First-principles data

SrSiTeO6 in P-6c2, using the BaSiTeO6 cell parameters by DFT-PBEsol (remark: without LO-TO splitting) → highest optical phonon frequency at Γ 768 1/cm
ordered Mg0.875Zn0.125 in P-6m2 by DFT-r2SCAN → computed VBM–CBM gap 0.00 eV
MgV2O6 in C2/m, -2.4% biaxial strain in the (010) plane, other dimensions held by r2SCANh → computed direct gap Eg,dir 4.052 eV
BaSrPdAg in Amm2 by DFT-PBEsol (remark: without LO-TO splitting) → highest optical phonon frequency at Γ 126 1/cm
gamma-TaNO, -4.5% [001] uniaxial strain, lateral dimensions fixed by DFT-PBEsol → lowest zone-centre optic mode frequency (negative when imaginary) 31.97 1/cm, mean high-frequency relative permittivity 7.584, long-wavelength index of refraction (isotropic average) 2.754
Ca2MoInN in P4/mmm by optB86b-vdW → computed VBM–CBM gap 0.00 eV
Ge3C in P3m1 by GFN1-xTB (tight binding) → DOS within ~0.2 eV of EF 0.139 states/eV per atom, Voigt–Reuss–Hill shear modulus 31.26 GPa, VRH Young's modulus 84.50 GPa, single-crystal elastic constant C11 128.6 GPa, single-crystal elastic constant C12 82.87 GPa, single-crystal elastic constant C13 57.27 GPa
KLiO in P4/nmm by DFT-HSE06 → density 2.601 g/cc, average nearest-neighbor distance ⟨dNN⟩ 2.269 Å, unit-cell edge length a 3.543 Å, unit-cell parameter c 6.310 Å, mean distance between the lithium site and the 8 closest atoms 2.275 Å
FePdRhGe in F-43m by DFT-HSE06 → atomic volume 13.9 Å^3/atom
KGaSi in P-6m2 by AK13 (remark: doubtful) → hole eff. mass (directional harmonic avg.) 0.193 m_e
IrInS in Pmn21 by MS2 → electron effective mass 0.52 m_e
MoNiGe in Imma by PET-OMat-S (machine-learned potential) → bulk modulus B0 195 GPa
Cu3Ni in P63/mmc by MS-B86bl → DOS within ~0.2 eV of EF 0.486 states/eV per atom
TiSTe in P-3m1 by DFT-HSE06 → computed VBM–CBM gap 0.00 eV
Ta2Ga in P63/mmc by vdW-DF3-opt2 (remark: without LO-TO splitting) → highest optical phonon frequency at Γ 230 1/cm
Ru4NiPd3Si4 in I-42m by PET-OMat-S (machine-learned potential) (remark: without LO-TO splitting) → highest optical phonon frequency at Γ 430 1/cm
TaNb2V2 in Cmcm by DFT (LDA) → atomic volume 15.4 Å^3/atom
MnCo2 in Fd-3m by PBEsol+DMFT → largest long-lived d-shell local moment in the paramagnetic state 3.715 μB, largest instantaneous d-shell moment m_inst 3.844 μB
Mg3CdS4 in P-43m, -2.25% uniaxial strain along [001] by PET-OMAD-S (machine-learned potential) → E_strain 0.928 meV per atom, uniaxial stress (+ tensile, − compressive) -0.551 GPa
HfRuIrAl in F-43m, uniaxially strained by -1% along [111] by DFT-HSE06 → computed VBM–CBM gap 0.53 eV
Al2Te3 in Cc, at a pressure of 2 GPa by TPSSh → computed VBM–CBM gap 1.99 eV; vs lab value: Al2Te3 (phase not stated) at ambient pressure: band gap = 2.5 eV
CaLuGaSi in Amm2 by SCAN (remark: doubtful) → Fermi velocity averaged over the Fermi surface 3.148 10⁵ m/s
Al2HfN2 in R-3m, using the Sc2HfN2 cell parameters by r2SCAN+D3(BJ) (remark: without LO-TO splitting) → highest optical phonon frequency at Γ 383 1/cm
KRbMg2Bi2 in P4mm by PET-MAD-S 1.6 (machine-learned potential) → atomic volume 34.7 Å^3/atom
KSnS3 in P-1 by WC → hole eff. mass (directional harmonic avg.) 1.477 m_e
ordered Hf0.5Zr0.5Au4 in P4/m by DFT-HSE06 → heat of formation -0.43 eV atom⁻¹
B3N2P in Imm2, (100) biaxial strain, ε = +3.6% by GFN1-xTB (tight binding) (remark: without LO-TO splitting) → highest optical phonon frequency at Γ 907 1/cm
BaCuGa in P-6m2 by DFT-r2SCAN → lowest zone-centre optic mode frequency (negative when imaginary) 88.61 1/cm
Ga3Al2As3P2 in Cm by DFT-HSE06 → lowest zone-centre optic mode frequency (negative when imaginary) 74.76 1/cm
TaV2W3 in Amm2 by PET-OMAD-S (machine-learned potential) → lowest zone-centre optic mode frequency (negative when imaginary) 130.0 1/cm
Cs2HgClBr3 in Immm by DFT-PBEsol → heat of formation -1.41 eV atom⁻¹
HfNb2Mn3 in P4/mmm by DFT (LDA) → DOS within ~0.2 eV of EF 0.751 states/eV per atom, maximum local spin moment 0.000 μB, spin polarization near EF -11.19 %